Within PBEsol on r²SCAN geometries, substitutional In on the Pd site in amorphous Pd80Si20 (site average) (remark: not checked against measurements; a learned potential made the glass; some hops end in hardly any well; only 2 sites gave a value; sites were chosen for an easy hop of the host's atom) is found to have a vacancy-mediated migration barrier into an adjacent Pd vacancy of 0.17 eV.